Within r2SCAN (on a learned potential's structure), a Σ7 twist (0001) grain boundary in Ru with S in hole 1 and S in hole 2 and S for its roomy atom and S for its tight atom is found to have a specific resistance of 0.9538 fΩ m².